Simulation summary

CuPt$_2$ScO$_6$ (space group No. 3) by r2SCAN -> largest atomic moment 0.65 μB, magnetisation 0.00 T, lead of parallel spins over the best other order -2 meV per magnetic atom